With PET-OMat-S (machine-learned potential), we obtain for a neutral Hf antisite on the Zn site (Hf_Zn) (next to 8 Hf) in orthorhombic Hf₆MnZn₅ intermetallic in No. 71 (24-atom supercell, referenced to the pure elements) an E_form of 1.4 eV.
Calculations on a neutral Sc antisite on the Ba site (Sc_Ba) in orthorhombic Ba₂ScTaO₆ (barium scandium tantalum oxide) in No. 38 (30-atom supercell, referenced to the pure elements) with PBEsol yield an E_form of 0.7 eV.